Computed values

Rb2MgSnO4 (#82)
functional: r²SCAN
energy of formation: -2.01 eV/atom

CsCa3SiAs (P4/nmm)
functional: r²SCAN
energy of formation: -0.73 eV/atom

Sn2(OH)Cl2F3 (#1)
functional: r²SCAN+rVV10
energy of formation: -1.87 eV/atom

CrB (#62)
functional: r²SCAN
energy of formation: -0.39 eV/atom
lab value: CrB (orthorhombic, Cmcm): formation enthalpy = -78.9 kJ/mol (298 K)